α-cristobalite SiO2(101) with 4.9 single silanols per nm², etch step (*CH2)2(*O)SiF + HF(g) + NH3(g) → (*CH2)2SiF2 + *OH + NH3(g) (HF breaking the Si-O back bond, with NH3 as the proton's relay; CH2 in place of two of the site's O neighbours), 1.63 nm² cell | HSE06-D3(BJ)//r²SCAN+rVV10 with a ωB97M-V cluster correction (remark: r2SCAN+rVV10 missed its lab check on barriers) | E(TS) − E(adsorbed reactants) 1.57 eV | E_TS (relative to separated reactants) 0.17 eV | E_a,rev (from adsorbed products) 0.57 eV
otherwise clean silicon (001)-(2×1) surface, reaction GeCl3* → GeCl2* + Cl* (decomposition of an adsorbed fragment; the group's Cl moves to a surface Si atom that is two bonds from its site, and its Ge atom bonds to a surface Si atom that is two bonds from its site) at the two atoms of one dimer (Si-GeCl3 and Si-Cl), cell cross-section 2.36 nm² parallel to the surface | rev-vdW-DF2//r²SCAN+rVV10 (remark: r2SCAN+rVV10 missed its lab check on barriers; may be too high, as neighbouring dimers tilt alike at a saddle; the path was followed in a higher electronic state; the surface rearranged as it relaxed) | activation energy from the start of the reaction path 0.27 eV | reverse barrier 0.98 eV